First-principles data

r2SCAN+rVV10 run on CrB-type LaGa (Cmcm, orthorhombic) (remark: the magnetic order is undecided) finished: net spin moment = 0.06 μB/atom
r²SCAN run on lithium chromium selenide LiCrSe2 (P-3m1, trigonal) (remark: the magnetic order is undecided) finished: net spin moment = 0.75 μB/atom
r²SCAN run on Ni4Be3Zn intermetallic (P4/mmm, tetragonal) finished: net spin moment = 0.00 μB/atom
r2SCAN+rVV10 run on K2PtI6 (Fm-3m) finished: net spin moment = 0.00 μB/atom